KO₃Br [R3m], -1% biaxial strain in the (0001) plane
functional: PBEsol+D3
remark: doubtful: it relaxed to a cell whose proportions differ from the given one's by over 8%
hole effective mass mh* harmonically averaged over directions: 1.075 m_e
total energy per atom referenced to zero strain: 0.634 meV per atom
mean in-plane stress σ∥ (positive = tensile): -0.662 GPa

ZnGa₂S₄ [I4̄], on the lattice of ZnGa2Se4
functional: DFT (LDA)
remark: doubtful
hole effective mass mh* harmonically averaged over directions: 0.495 m_e